| formula | space group | case | method | remark | suppression of the phonon thermal conductivity at 300 K [%] | thermal resistivity increment ΔW (300 K) [m K/kW] |
|---|---|---|---|---|---|---|
| 4H-silicon carbide | - | Ta substituting for C, 4H, C(k) site, q = +3, off-center Ta (vacancy-interstitial-like), no phonon-carrier scattering, n_def = 1×10²⁰ cm⁻³, orientational average | PBEsol (partly with r2SCAN force constants) + T-matrix and Boltzmann transport | the same calculation in r2SCAN missed its lab check on dopants that give free carriers; the defect's scattering is probably a little low; from a small supercell, whose images affect the defect strongly | 79 | 9.1 |
| ZnInGaO4 | R3m | Pt on Ga's site, ordered model, charge -1, Pt relaxed off the site, no free-carrier scattering, 1e20 defects/cm³, averaged over directions | r2SCAN + T-matrix and Boltzmann transport | this method missed its lab check on dopants that give free carriers; the defect's scattering is probably a little low; the real, disordered material conducts heat much less well; probably a little high, from the phonon mesh | 30 | 18 |